Calculated properties

crystal, space group, method, magnetization M [μB/atom]
In2Rh3Hf2, Pn-3m, r²SCAN, 0.00